Simulation summary

| compound | symmetry | functional | result |
|---|---|---|---|
| SrAgRhF6 | P312 | r²SCAN | elastic tensor component C11 90.1 GPa; elastic tensor component C12 68.3 GPa; elastic tensor component C13 51.4 GPa; elastic tensor component C33 56.2 GPa; elastic tensor component C44 26.9 GPa; elastic tensor component C15 2.9 GPa |
| Ag3AuZn | C2/m | r²SCAN | elastic tensor component C46 -4.2 GPa |
| Gd3NbO7 | P-1 | r²SCAN | elastic tensor component C45 7.0 GPa; elastic tensor component C46 -2.0 GPa; elastic tensor component C56 4.9 GPa |
| Ca3Zn9Al2 | Immm | r²SCAN | elastic tensor component C11 135 GPa; elastic tensor component C12 59.9 GPa; elastic tensor component C13 20.9 GPa; elastic tensor component C22 71.5 GPa; elastic tensor component C23 45.5 GPa; elastic tensor component C33 124 GPa |